Computed values

DFT (r2SCAN) run on Ba3CaSb2O6 in P-3m1 finished: maximum ρλ over the transport axes = 291 ×10⁻¹⁶ Ω m²
DFT (r2SCAN) run on FeRuRh2 in P4/mmm, no. 123 finished: maximum ρλ over the transport axes = 24.7 ×10⁻¹⁶ Ω m²
DFT (r2SCAN) run on HfRh4Zn2Sn in P4/mmm, no. 123 finished: maximum ρλ over the transport axes = 32.6 ×10⁻¹⁶ Ω m²
DFT (r2SCAN) run on LaAuGa2 in Cmcm, no. 63 finished: maximum ρλ over the transport axes = 31.8 ×10⁻¹⁶ Ω m²